Calculated properties

MnFe2Ni3 (space group P2/m, monoclinic), -1.5% biaxial strain in the (001) plane; DFT (PBEsol); DOS within ~0.2 eV of E_F 1.024 states/eV per atom; degree of spin polarisation around E_F 25.81 %; largest local spin magnetic moment μ_spin 2.389 μB; average in-plane stress (tensile positive) -6.725 GPa
W2Mo5 (space group C2/m, monoclinic), at 7.5 GPa; DFT (PBE); DOS within ~0.2 eV of E_F 0.564 states/eV per atom